1. intermetallic Zr<sub>4</sub>PtCu in No. 123: DFT-PBEsol electronic density of states near the Fermi level (within about 0.4 eV) 0.703 states/eV per atom
2. intermetallic FeNi<sub>3</sub> in No. 139: DFT-PBEsol electronic density of states near the Fermi level (within about 0.4 eV) 0.994 states/eV per atom, near-E<sub>F</sub> spin polarization -50.42 %, highest Γ-point phonon frequency of the simulation cell 282.8 1/cm, maximum atom-resolved spin moment 2.780 μB; vs expt.: FeNi3 (Cu3Au type (L1_2), Pm-3m): ordered moment 2.97 μB (for Fe, 298 K, neutron diffraction and magnetization)
3. intermetallic TaNbPt<sub>2</sub>Au<sub>8</sub> in No. 12, on the lattice of TaNbPt2Pd8: hybrid DFT (HSE06) electronic density of states near the Fermi level (within about 0.4 eV) 0.460 states/eV per atom
4. lutetium scandium tin oxide LuSc<sub>2</sub>Sn<sub>3</sub>O<sub>6</sub> in No. 12: optPBE-vdW electronic density of states near the Fermi level (within about 0.4 eV) 0.126 states/eV per atom, excess enthalpy over a mechanical mixture of R-3m ScSnO<sub>2</sub> and R-3m LuSnO<sub>2</sub> 3.524 meV atom⁻¹
5. hafnium zirconium titanium telluride HfZrTiTe<sub>6</sub> in No. 146: optB88-vdW electronic density of states near the Fermi level (within about 0.4 eV) 0.460 states/eV per atom
6. CaAg3Au2 in Imm2: DFT (r2SCAN) electronic density of states near the Fermi level (within about 0.4 eV) 0.357 states/eV per atom, highest Γ-point phonon frequency of the simulation cell 233.2 1/cm, excess enthalpy over a mechanical mixture of F-43m CaAu<sub>5</sub> and F-43m CaAg<sub>5</sub> -54.36 meV atom⁻¹
7. scandium indium bismuth oxide Sc<sub>3</sub>InBi<sub>2</sub>O<sub>4</sub> in No. 38: DFT-PBEsol electronic density of states near the Fermi level (within about 0.4 eV) 0.155 states/eV per atom, Voigt–Reuss–Hill shear modulus 27.69 GPa, aggregate Young's modulus Y (VRH) 73.33 GPa, highest Γ-point phonon frequency of the simulation cell 666.9 1/cm, Poisson's ratio (Hill) 0.324, longitudinal sound velocity v<sub>l</sub> (polycrystalline) 3.912 km s⁻¹
8. intermetallic TaNbW<sub>2</sub>Mo<sub>8</sub> in No. 2, -1.2% biaxial strain in the (100) plane: DFT (r2SCAN) electronic density of states near the Fermi level (within about 0.4 eV) 0.475 states/eV per atom, strain energy per atom 6.401 meV atom⁻¹, average in-plane stress (σ<sub>xx</sub> + σ<sub>yy</sub>)/2 (tensile > 0) -5.462 GPa